Simulation summary

Within HISS, oxygen interstitial near the heterointerface of an amorphous ZrO2 film on amorphous Al2O3 (d = 2.6 Å from interface 2 into a-Al2O3, first shell: 2 Al / 1 O (charge +2), 3 Al (charge -2)) (remark: one site in one model; the defect moves or rebonds away from this site; not converged with the cell's size; its depth differs with its charge; the same calculation in HSE06 missed its lab check) is found to have a Fermi level above the amorphous ZrO2 VBM at which charge states 0 and -2 have equal formation energy of 2.46 eV.